DFT results

1. hexagonal rhenium in P63/mmc, isolated 3.11 nm thick (10-10) slab, thickness 26 atomic layers, two Re-terminated surfaces, each cut 0.80 Å above the underlying layer, T = 300 K, I ∥ [1-210]: RPBE on rescaled r2SCAN geometries (remark: not checked against measurements) ballistic conductance divided by width (G_b/W) 38.3 G₀/nm, G_ballistic/A 0.948 ×10¹⁵ S/m², per-area ballistic conductance ratio (G/A)/(G/A)_bulk 0.861, ratio of electrical conductivity to that of the bulk for a common constant relaxation time 0.703
2. tetragonal Os-Al compound Os2Al3 in I4/mmm, isolated 1.32 nm thick (110) slab, conduction along [1-10] at 300 K, 6 atomic planes thick: PBEsol + non-self-consistent spin-orbit coupling on rescaled r2SCAN geometries (remark: not checked against measurements) ballistic conductance divided by width (G_b/W) 8.39 G₀/nm, G_ballistic/A 0.493 ×10¹⁵ S/m², per-area ballistic conductance ratio (G/A)/(G/A)_bulk 0.890, ratio of electrical conductivity to that of the bulk for a common constant relaxation time 0.507
3. hexagonal tantalum disilicide in P6222, isolated 1.13 nm thick (10-11) slab, 29 atomic planes, both surfaces truncated at the Si plane 0.67 Å above the next Si plane, current in the [1-210] direction at 300 K: r2SCAN (remark: not checked against measurements) width-normalised ballistic conductance for a chemical potential shift of -0.2 eV 4.59 G₀/nm, width-normalised ballistic conductance for a chemical potential shift of -0.1 eV 3.78 G₀/nm, width-normalised ballistic conductance for a chemical potential shift of +0.1 eV 3.13 G₀/nm, width-normalised ballistic conductance for a chemical potential shift of +0.2 eV 2.11 G₀/nm
4. cubic rhodium in Fm-3m, isolated 1.21 nm thick (110) slab, 9 atomic planes, ordered array of 9.8 H adatoms per nm² on the upper surface, at 300 K, current flow in the [1-10] direction: PBEsol on rescaled r2SCAN geometries (remark: not checked against measurements; functionals differ widely on its moments) width-normalised ballistic conductance for a chemical potential shift of -0.2 eV 24.8 G₀/nm, width-normalised ballistic conductance for a chemical potential shift of -0.1 eV 24.2 G₀/nm, width-normalised ballistic conductance for a chemical potential shift of +0.1 eV 24.4 G₀/nm, width-normalised ballistic conductance for a chemical potential shift of +0.2 eV 27.3 G₀/nm
5. orthorhombic Cu-Al compound Cu3Al in Pmmn, isolated 1.47 nm thick (100) slab, 7 atomic planes, setting with b longer than a, at 300 K, conduction along [001]: r2SCAN (remark: not checked against measurements) width-normalised ballistic conductance for a chemical potential shift of -0.2 eV 15.2 G₀/nm, width-normalised ballistic conductance for a chemical potential shift of -0.1 eV 15.5 G₀/nm, width-normalised ballistic conductance for a chemical potential shift of +0.1 eV 17.0 G₀/nm, width-normalised ballistic conductance for a chemical potential shift of +0.2 eV 17.1 G₀/nm
6. tetragonal molybdenum disilicide in I4/mmm, isolated 1.17 nm thick (001) slab, 9 atomic layers thick, terminated on each side by Si 1.29 Å above the next Mo plane before relaxation, ordered top-side N adsorption at 9.7×10¹⁴ atoms/cm², [010] transport at 300 K: RPBE on rescaled r2SCAN geometries (remark: not checked against measurements) width-normalised ballistic conductance for a chemical potential shift of -0.2 eV 3.29 G₀/nm, width-normalised ballistic conductance for a chemical potential shift of -0.1 eV 4.07 G₀/nm, width-normalised ballistic conductance for a chemical potential shift of +0.1 eV 6.28 G₀/nm, width-normalised ballistic conductance for a chemical potential shift of +0.2 eV 7.06 G₀/nm
7. cubic triniobium aluminide in Pm-3n, isolated 1.09 nm thick (111) slab, 15-atomic-layer slab, Al termination on both surfaces, 300 K, current ∥ [1-21]: PBEsol on rescaled r2SCAN geometries (remark: not checked against measurements) width-normalised ballistic conductance for a chemical potential shift of -0.2 eV 3.95 G₀/nm, width-normalised ballistic conductance for a chemical potential shift of -0.1 eV 3.69 G₀/nm, width-normalised ballistic conductance for a chemical potential shift of +0.1 eV 2.64 G₀/nm, width-normalised ballistic conductance for a chemical potential shift of +0.2 eV 2.56 G₀/nm
8. NbP in I41md, free-standing 0.66 nm thick (112) film, 6 atomic layers, unlike faces with the top one Nb-terminated, with 3.4 H atoms/nm² adsorbed in an ordered layer on the top face, 300 K, current along [11-1]: PBEsol + non-self-consistent spin-orbit coupling on rescaled r2SCAN geometries (remark: not checked against measurements) width-normalised ballistic conductance for a chemical potential shift of -0.2 eV 1.97 G₀/nm, width-normalised ballistic conductance for a chemical potential shift of -0.1 eV 2.25 G₀/nm, width-normalised ballistic conductance for a chemical potential shift of +0.1 eV 2.57 G₀/nm, width-normalised ballistic conductance for a chemical potential shift of +0.2 eV 2.26 G₀/nm
9. tetragonal ditungsten nitride in I41/amd, isolated 0.43 nm thick (100) slab, conduction along [001] at 300 K, 2 atomic planes thick: PBEsol on rescaled r2SCAN geometries (remark: not checked against measurements) ballistic conductance divided by width (G_b/W) 5.60 G₀/nm, G_ballistic/A 1.01 ×10¹⁵ S/m², per-area ballistic conductance ratio (G/A)/(G/A)_bulk 1.36, ratio of electrical conductivity to that of the bulk for a common constant relaxation time 1.15
10. orthorhombic nickel monosilicide in Pnma, isolated 1.11 nm thick (001) slab, 16 atomic layers thick, terminated on each side by Si 0.59 Å above the next Ni plane before relaxation, ordered top-side H adsorption at 5.9×10¹⁴ atoms/cm², [010] transport at 300 K: r2SCAN (remark: not checked against measurements) ballistic conductance divided by width (G_b/W) 7.75 G₀/nm, G_ballistic/A 0.539 ×10¹⁵ S/m², per-area ballistic conductance ratio (G/A)/(G/A)_bulk 0.951, ratio of electrical conductivity to that of the bulk for a common constant relaxation time 0.742, ballistic conductance relative to the clean film along the same crystal direction 1.01
11. tetragonal copper dialuminide in I4/mcm, isolated 1.12 nm thick (101) slab, 18 atomic layers thick, terminated on each side by Al 0.34 Å above the next Cu plane before relaxation, ordered top-side H adsorption at 4.3×10¹⁴ atoms/cm², [1-1-1] transport at 300 K: RPBE on rescaled r2SCAN geometries (remark: not checked against measurements) width-normalised ballistic conductance for a chemical potential shift of -0.2 eV 7.57 G₀/nm, width-normalised ballistic conductance for a chemical potential shift of -0.1 eV 7.90 G₀/nm, width-normalised ballistic conductance for a chemical potential shift of +0.1 eV 6.71 G₀/nm, width-normalised ballistic conductance for a chemical potential shift of +0.2 eV 7.18 G₀/nm
12. cubic Sc-Al compound ScAl in Pm-3m, isolated 1.91 nm thick (110) slab, conduction along [1-10] at 300 K, 8 atomic planes thick: r2SCAN (remark: not checked against measurements) ballistic conductance divided by width (G_b/W) 9.65 G₀/nm, G_ballistic/A 0.392 ×10¹⁵ S/m², per-area ballistic conductance ratio (G/A)/(G/A)_bulk 1.01, ratio of electrical conductivity to that of the bulk for a common constant relaxation time 0.766
13. tetragonal niobium arsenide in I41md, isolated 0.68 nm thick (112) slab, 6-atomic-layer slab with inequivalent surfaces, ordered O overlayer adsorbed on the Nb-terminated top at a coverage of 3.2 atoms nm⁻², current in the [1-10] direction at 300 K: PBEsol + non-self-consistent spin-orbit coupling on rescaled r2SCAN geometries (remark: not checked against measurements; functionals differ widely on its moments) ballistic conductance divided by width (G_b/W) 1.70 G₀/nm, G_ballistic/A 0.196 ×10¹⁵ S/m², per-area ballistic conductance ratio (G/A)/(G/A)_bulk 3.74, ratio of electrical conductivity to that of the bulk for a common constant relaxation time 1.16
14. cubic tantalum nitride in Fm-3m, isolated 2.92 nm thick (111) slab, 23-atomic-layer slab, Ta termination on both surfaces, 300 K, current ∥ [10-1]: RPBE on rescaled r2SCAN geometries (remark: not checked against measurements) width-normalised ballistic conductance for a chemical potential shift of -0.2 eV 35.1 G₀/nm, width-normalised ballistic conductance for a chemical potential shift of -0.1 eV 34.3 G₀/nm, width-normalised ballistic conductance for a chemical potential shift of +0.1 eV 35.1 G₀/nm, width-normalised ballistic conductance for a chemical potential shift of +0.2 eV 38.2 G₀/nm
15. cubic iridium in Fm-3m, isolated 3.11 nm thick (111) slab, 14 atomic planes, ordered array of 7.8 N adatoms per nm² on the upper surface, at 300 K, current flow in the [10-1] direction: PBEsol on rescaled r2SCAN geometries (remark: not checked against measurements) ballistic conductance divided by width (G_b/W) 58.9 G₀/nm, G_ballistic/A 1.47 ×10¹⁵ S/m², per-area ballistic conductance ratio (G/A)/(G/A)_bulk 0.721, ratio of electrical conductivity to that of the bulk for a common constant relaxation time 0.526, ballistic conductance relative to the clean film along the same crystal direction 0.839
16. hexagonal niobium disilicide in P6222, isolated 0.43 nm thick (10-11) slab, 11 atomic planes, both surfaces truncated at the Si plane 0.67 Å above the next Si plane, current in the [1-210] direction at 300 K: r2SCAN (remark: not checked against measurements; the relaxation wasn't fully converged; magnetic here, unlike the bulk, perhaps spuriously; functionals differ widely on its moments; very sensitive to the Fermi level) ballistic conductance divided by width (G_b/W) 1.00 G₀/nm, G_ballistic/A 0.181 ×10¹⁵ S/m², per-area ballistic conductance ratio (G/A)/(G/A)_bulk 0.505, ratio of electrical conductivity to that of the bulk for a common constant relaxation time 0.303, ratio of majority-spin to total ballistic conductance 40 %
17. cubic platinum in Fm-3m, isolated 0.68 nm thick (111) slab, 3 atomic planes, ordered array of 7.5 F adatoms per nm² on the upper surface, at 300 K, current flow in the [1-21] direction: RPBE on rescaled PBEsol geometries (remark: not checked against measurements) width-normalised ballistic conductance for a chemical potential shift of -0.2 eV 13.5 G₀/nm, width-normalised ballistic conductance for a chemical potential shift of -0.1 eV 14.6 G₀/nm, width-normalised ballistic conductance for a chemical potential shift of +0.1 eV 11.7 G₀/nm, width-normalised ballistic conductance for a chemical potential shift of +0.2 eV 10.5 G₀/nm
18. hexagonal osmium in P63/mmc, isolated 1.08 nm thick (0001) slab, 5 atomic planes, ordered array of 7.7 N adatoms per nm² on the upper surface, at 300 K, current flow in the [1-100] direction: PBEsol + non-self-consistent spin-orbit coupling on rescaled r2SCAN geometries (remark: not checked against measurements) width-normalised ballistic conductance for a chemical potential shift of -0.2 eV 14.7 G₀/nm, width-normalised ballistic conductance for a chemical potential shift of -0.1 eV 15.4 G₀/nm, width-normalised ballistic conductance for a chemical potential shift of +0.1 eV 16.5 G₀/nm, width-normalised ballistic conductance for a chemical potential shift of +0.2 eV 16.2 G₀/nm
19. OsSi in Pm-3m, free-standing 1.87 nm thick (110) film, 9 atomic layers, 300 K, current along [001]: PBEsol + non-self-consistent spin-orbit coupling on rescaled r2SCAN geometries (remark: not checked against measurements) width-normalised ballistic conductance for a chemical potential shift of -0.2 eV 16.7 G₀/nm, width-normalised ballistic conductance for a chemical potential shift of -0.1 eV 15.9 G₀/nm, width-normalised ballistic conductance for a chemical potential shift of +0.1 eV 12.1 G₀/nm, width-normalised ballistic conductance for a chemical potential shift of +0.2 eV 12.0 G₀/nm
20. tetragonal dimolybdenum nitride in I41/amd, isolated 1.12 nm thick (101) slab, atomic layers: 18, termination: Mo on Mo/N (both surfaces), as-cut outer layer spacing: 0.94 Å, temperature: 300 K, current direction: [010]: PBEsol + non-self-consistent spin-orbit coupling on rescaled r2SCAN geometries (remark: not checked against measurements) ballistic conductance divided by width (G_b/W) 5.98 G₀/nm, G_ballistic/A 0.415 ×10¹⁵ S/m², per-area ballistic conductance ratio (G/A)/(G/A)_bulk 0.441, ratio of electrical conductivity to that of the bulk for a common constant relaxation time 0.262
21. hexagonal cobalt in P63/mmc, isolated 0.79 nm thick (0001) slab, 4 atomic planes, ordered array of 9.6 F adatoms per nm² on the upper surface, at 300 K, current flow in the [1-100] direction: PBEsol (remark: not checked against measurements; a lower magnetic state may have been missed) ballistic conductance divided by width (G_b/W) 11.1 G₀/nm, G_ballistic/A 1.08 ×10¹⁵ S/m², per-area ballistic conductance ratio (G/A)/(G/A)_bulk 0.997, ratio of electrical conductivity to that of the bulk for a common constant relaxation time 0.957, ratio of majority-spin to total ballistic conductance 41 %, ballistic conductance relative to the clean film along the same crystal direction 0.900
22. VSi2 in P6222, free-standing 2.32 nm thick (0001) film, 11 atomic layers, 300 K, current along [10-10]: r2SCAN (remark: not checked against measurements; magnetic here, unlike the bulk, perhaps spuriously) ballistic conductance divided by width (G_b/W) 7.55 G₀/nm, G_ballistic/A 0.252 ×10¹⁵ S/m², per-area ballistic conductance ratio (G/A)/(G/A)_bulk 0.627, ratio of electrical conductivity to that of the bulk for a common constant relaxation time 0.710, ratio of majority-spin to total ballistic conductance 47 %
23. cubic molybdenum in Im-3m, isolated 4.91 nm thick (110) slab, conduction along [001] at 300 K, 22 atomic planes thick: r2SCAN (remark: not checked against measurements) ballistic conductance divided by width (G_b/W) 77.8 G₀/nm, G_ballistic/A 1.23 ×10¹⁵ S/m², per-area ballistic conductance ratio (G/A)/(G/A)_bulk 0.997, ratio of electrical conductivity to that of the bulk for a common constant relaxation time 0.922
24. TaP in I41md, free-standing 1.83 nm thick (100) film, 11 atomic layers, 300 K, current along [010]: r2SCAN (remark: not checked against measurements; magnetic here, unlike the bulk, perhaps spuriously; functionals differ widely on its moments; very sensitive to the Fermi level) ballistic conductance divided by width (G_b/W) 3.92 G₀/nm, G_ballistic/A 0.166 ×10¹⁵ S/m², per-area ballistic conductance ratio (G/A)/(G/A)_bulk 3.25, ratio of electrical conductivity to that of the bulk for a common constant relaxation time 2.03, ratio of majority-spin to total ballistic conductance 50 %
25. cubic nickel in Fm-3m, isolated 1.84 nm thick (110) slab, conduction along [001] at 300 K, 15 atomic planes thick: RPBE on rescaled PBEsol geometries (remark: not checked against measurements) ballistic conductance divided by width (G_b/W) 30.7 G₀/nm, G_ballistic/A 1.26 ×10¹⁵ S/m², per-area ballistic conductance ratio (G/A)/(G/A)_bulk 0.716, ratio of electrical conductivity to that of the bulk for a common constant relaxation time 0.662, ratio of majority-spin to total ballistic conductance 33 %
26. orthorhombic zirconium disilicide in Cmcm, isolated 2.48 nm thick (010) slab, 16-atomic-layer slab, both surfaces Si-terminated, unrelaxed spacing of 2.14 Å to the subsurface Zr layer, T = 300 K, transport along [100]: RPBE on rescaled r2SCAN geometries (remark: not checked against measurements) width-normalised ballistic conductance for a chemical potential shift of -0.2 eV 14.4 G₀/nm, width-normalised ballistic conductance for a chemical potential shift of -0.1 eV 13.6 G₀/nm, width-normalised ballistic conductance for a chemical potential shift of +0.1 eV 12.7 G₀/nm, width-normalised ballistic conductance for a chemical potential shift of +0.2 eV 13.5 G₀/nm
27. cubic tantalum carbide in Fm-3m, isolated 0.39 nm thick (111) slab, 3-atomic-layer slab, Ta termination on both surfaces, 300 K, current ∥ [1-21]: r2SCAN (remark: not checked against measurements) ballistic conductance divided by width (G_b/W) 3.22 G₀/nm, G_ballistic/A 0.646 ×10¹⁵ S/m², per-area ballistic conductance ratio (G/A)/(G/A)_bulk 0.583, ratio of electrical conductivity to that of the bulk for a common constant relaxation time 0.202
28. orthorhombic dinickel silicide in Pnma, isolated 1.23 nm thick (100) slab, 30 atomic planes, both surfaces truncated at the Ni plane 0.63 Å above the next Ni plane, current in the [001] direction at 300 K: RPBE on rescaled r2SCAN geometries (remark: not checked against measurements) ballistic conductance divided by width (G_b/W) 5.68 G₀/nm, G_ballistic/A 0.350 ×10¹⁵ S/m², per-area ballistic conductance ratio (G/A)/(G/A)_bulk 0.594, ratio of electrical conductivity to that of the bulk for a common constant relaxation time 0.365
29. hexagonal titanium in P63/mmc, isolated 0.93 nm thick (0001) slab, conduction along [11-20] at 300 K, 4 atomic planes thick: RPBE on rescaled r2SCAN geometries (remark: not checked against measurements; the relaxation wasn't fully converged; functionals differ widely on its moments) ballistic conductance divided by width (G_b/W) 9.53 G₀/nm, G_ballistic/A 0.788 ×10¹⁵ S/m², per-area ballistic conductance ratio (G/A)/(G/A)_bulk 1.27, ratio of electrical conductivity to that of the bulk for a common constant relaxation time 0.960, ratio of majority-spin to total ballistic conductance 49 %
30. orthorhombic titanium disilicide in Fddd, isolated 1.24 nm thick (010) slab, j ∥ [100], 300 K, a < b < c setting, 18 layers of atoms, top and bottom cleaved 0.72 Å beyond the next Ti layer to expose Si, top covered with an ordered array of 4.9 F adatoms per nm²: RPBE on rescaled r2SCAN geometries (remark: not checked against measurements) width-normalised ballistic conductance for a chemical potential shift of -0.2 eV 8.28 G₀/nm, width-normalised ballistic conductance for a chemical potential shift of -0.1 eV 7.87 G₀/nm, width-normalised ballistic conductance for a chemical potential shift of +0.1 eV 6.13 G₀/nm, width-normalised ballistic conductance for a chemical potential shift of +0.2 eV 5.48 G₀/nm
31. CoSi in P213, free-standing 1.1 nm thick (100) film, 20 atomic layers, both faces Co/Si-terminated and cut 0.87 Å above the next Co/Si layer, with 5.2 Cl atoms/nm² adsorbed in an ordered layer on the top face, 300 K, current along the less conductive in-plane <100> axis: RPBE on rescaled r2SCAN geometries (remark: not checked against measurements; functionals differ widely on its moments) ballistic conductance divided by width (G_b/W) 2.75 G₀/nm, G_ballistic/A 0.192 ×10¹⁵ S/m², per-area ballistic conductance ratio (G/A)/(G/A)_bulk 2.54, ratio of electrical conductivity to that of the bulk for a common constant relaxation time 1.76, ratio of majority-spin to total ballistic conductance 49 %, ballistic conductance relative to the clean film along the same crystal direction 0.690
32. tetragonal tungsten disilicide in I4/mmm, isolated 1.14 nm thick (110) slab, 5 atomic planes, ordered array of 5.6 Cl adatoms per nm² on the upper surface, at 300 K, current flow in the [1-10] direction: PBEsol on rescaled r2SCAN geometries (remark: not checked against measurements) width-normalised ballistic conductance for a chemical potential shift of -0.2 eV 5.30 G₀/nm, width-normalised ballistic conductance for a chemical potential shift of -0.1 eV 6.26 G₀/nm, width-normalised ballistic conductance for a chemical potential shift of +0.1 eV 5.91 G₀/nm, width-normalised ballistic conductance for a chemical potential shift of +0.2 eV 6.19 G₀/nm